Formula; Space group; Functional; Volume [Å³/atom]
AgCs₅Cl₄; I4/mmm, #139; r2SCAN+SOC; 44.8